{"compound": "MgCd₂ZnS₄", "space_group": "P3m1", "method": "HSE06@PBE", "calculated minimum direct band gap [eV]": 2.562}